Calculated properties

ordered LaSb₀.₇₅As₀.₂₅ [No. 221], (100) surface plane
functional: r²SCAN+rVV10
surface energy: 0.67 J/m2

Mn₄GaSb [No. 187], (112̄0) surface plane
functional: r²SCAN
surface energy: 0.88 J/m2

NaLaAu₂As₂ [No. 58], (001) surface plane
functional: r²SCAN+rVV10
surface energy: 0.90 J/m2

Bi₂FeO₅ [No. 1], (011) surface plane
functional: r²SCAN
remark: perhaps lowered by a distortion
surface energy: 0.54 J/m2